Simulation summary

With r²SCAN+rVV10, we obtain for AgGa5Se8 (silver gallium selenide) (No. 111) an Ag RMS displacement per axis at 0 K of 0.052 angstrom, a Ga RMS displacement per axis at 0 K of 0.045 angstrom and a Se RMS displacement per axis at 0 K of 0.044 angstrom.
With r²SCAN, we obtain for Hf6Co16Si7 (hafnium cobalt silicide) (No. 225) a Hf RMS displacement per axis at 0 K of 0.029 angstrom, a Co RMS displacement per axis at 0 K of 0.037 angstrom and a Si RMS displacement per axis at 0 K of 0.044 angstrom.